Calculated properties

compound, symmetry, functional, remark, result
P42/n Nb3Si(100) on P-1 HfZrO4(001) [baddeleyite (001)], -, r2SCAN+rVV10, this method failed a lab check: work of separation, interface separation energy 2.55 J/m²
"P6_3/mmc tantalum disulfide (0001) on top of Cmc2_1 tungsten diphosphide (010), coincidence cell 3", -, r2SCAN+rVV10, -, interface separation energy 0.420 J/m²; shortest interfacial contact distance 2.84 Å; work function of TaS2 minus that of WP2 1.09 eV
cubic Zr6Al2O, No. 225, r2SCAN, -, net magnetization 0.00 μ_B/atom
Pm-3m strontium titanate (110) on top of Fm-3m ceria(110), -, r2SCAN+rVV10, -, interface separation energy 1.27 J/m²; shortest interfacial contact distance 2.28 Å; interface dipole potential step ΔV 1.38 eV
Cmcm ZrGe2(010) on Fm-3m LiBr(100), -, r2SCAN+rVV10, -, shortest interfacial contact distance 2.77 Å; interface dipole potential step ΔV 0.407 eV
ordered inverse spinel Zn2SnO4, No. 91, r2SCAN, -, shear modulus μ 65 GPa; tensile modulus 172 GPa
F-43m copper(I) bromide (111)A on top of P2_1/m Zn3Mo2O9(001), -, r2SCAN+rVV10, -, interface separation energy 0.652 J/m²; shortest interfacial contact distance 1.91 Å; interface dipole potential step ΔV -0.167 eV
I4/mcm Ba3TiS5(001) with a P4/mmm BaNb7O9(001) overlayer, -, r2SCAN+rVV10 with HSE06 band edges, this method failed a lab check: a barrier's change between two metals on one substrate, Schottky barrier height for electrons 0.365 eV; Schottky barrier height for holes 1.84 eV
tetragonal Be3ZnGe4As8, No. 81, r2SCAN, -, net magnetization 0.00 μ_B/atom
Fddd scandium(III) sulfide (001) on top of Fddd scandium(III) selenide (001), -, r2SCAN+rVV10 with HSE06 band edges, -, valence band step from Sc2Se3 to Sc2S3 -1.02 eV; conduction band step from Sc2Se3 to Sc2S3 -0.338 eV
Fm-3m NbC(100) on P63mc AlN(10-10), -, r2SCAN+rVV10, -, shortest interfacial contact distance 2.27 Å; interface dipole potential step ΔV -0.454 eV
"Pnma YAlO3(100) on Pca21 HfO2(100), fit 2", -, r2SCAN+rVV10 with HSE06 band edges, -, valence band step from HfO2 to YAlO3 -0.119 eV; conduction band step from HfO2 to YAlO3 1.20 eV
Pnma neodymium(III) sulfide (100) on top of Pnma LaAsTe(001), -, r2SCAN+rVV10 with HSE06 band edges, 4f levels left out, valence band step from LaAsTe to Nd2S3 -1.71 eV; conduction band step from LaAsTe to Nd2S3 -0.738 eV
"Pm-3m barium stannate (110) with a Fm-3m gold(110) overlayer, coincidence cell 2", -, r2SCAN+rVV10 with HSE06 band edges, this method failed a lab check: a barrier's change between two metals on one substrate, Schottky barrier height for electrons 0.219 eV; Schottky barrier height for holes 2.37 eV
Pnma calcium titanate (100) on top of F-43m silicon carbide (110), -, r2SCAN+rVV10, -, interface separation energy 3.08 J/m²; shortest interfacial contact distance 1.67 Å; interface dipole potential step ΔV -1.85 eV
Fm-3m Ir(111) on P6/mmm La10Si8O3(10-10), -, r2SCAN+rVV10, -, interface separation energy 3.79 J/m²; shortest interfacial contact distance 2.35 Å; work function of Ir minus that of La10Si8O3 2.64 eV
I4_1/amd titanium dioxide (101) on top of P4_2/mmc platinum(II) sulfide (112), -, r2SCAN+rVV10 with HSE06 band edges, -, valence band step from PtS to TiO2 -3.12 eV; conduction band step from PtS to TiO2 -1.09 eV
Fm-3m palladium(100) on top of F-43m aluminum antimonide (100), -, r2SCAN+rVV10, this method failed a lab check: work of separation, interface separation energy 3.64 J/m²
P4/nmm WO3(001) on P21 HfZrO4(001) [ferroelectric hafnia (100)], -, r2SCAN+rVV10, -, interface separation energy 0.685 J/m²; shortest interfacial contact distance 2.38 Å; interface dipole potential step ΔV -1.23 eV
orthorhombic Ti3P(010) surface, No. 63, PBEsol, -, surface formation energy 2.20 J/m²
Fm-3m lithium chloride (100) on top of Fm-3m strontium fluoride (111), -, r2SCAN+rVV10 with HSE06 band edges, -, valence band step from SrF2 to LiCl 2.44 eV; conduction band step from SrF2 to LiCl 1.26 eV
Fm-3m strontium oxide (100) on top of R-3m cadmium cyanamide (01-12), -, r2SCAN+rVV10 with HSE06 band edges, -, valence band step from CdCN2 to SrO -0.298 eV; conduction band step from CdCN2 to SrO 0.880 eV
P3_221 silica(10-10) on top of R-3c gallium fluoride (01-12), -, r2SCAN+rVV10 with HSE06 band edges, -, valence band step from GaF3 to SiO2 1.95 eV; conduction band step from GaF3 to SiO2 2.05 eV
Fm-3m lithium chloride (100) on top of F-43m beryllium telluride (100), -, r2SCAN+rVV10, -, interface separation energy 0.401 J/m²; shortest interfacial contact distance 2.01 Å; interface dipole potential step ΔV -2.37 eV
P2/c Lu2WO6(101) on top of P4/nmm Ba2OTe(001), -, r2SCAN+rVV10, -, interface separation energy 0.975 J/m²; shortest interfacial contact distance 2.63 Å; interface dipole potential step ΔV 1.10 eV
Pnma MoO3(100) on I-42m Cu2WS4(001), -, r2SCAN+rVV10 with HSE06 band edges, -, valence band step from Cu2WS4 to MoO3 -2.14 eV; conduction band step from Cu2WS4 to MoO3 -1.23 eV
tungsten(110) on a zirconium silicate (100) substrate, -, r2SCAN+rVV10 with HSE06 band edges, -, Schottky barrier height for electrons 1.92 eV
Im-3m tungsten(110) on top of Ima2 dicalcium aluminate (010), -, r2SCAN+rVV10, -, shortest interfacial contact distance 1.92 Å; interface dipole potential step ΔV 1.66 eV
orthorhombic Y2Cu3Ga, No. 69, r2SCAN, -, net magnetization 0.00 μ_B/atom
P6_3/mcm Hf5Ge3(0001) on top of P6_3/m silicon nitride (0001), -, r2SCAN+rVV10, this method failed a lab check: work of separation, interface separation energy 4.01 J/m²
tetragonal LaRuGeF, No. 129, r2SCAN, -, net magnetization 0.00 μ_B/atom
R-3c alumina(0001) on top of P-3m1 magnesium antimonide (10-11), -, r2SCAN+rVV10 with HSE06 band edges, -, valence band step from Mg3Sb2 to Al2O3 -2.89 eV; conduction band step from Mg3Sb2 to Al2O3 4.78 eV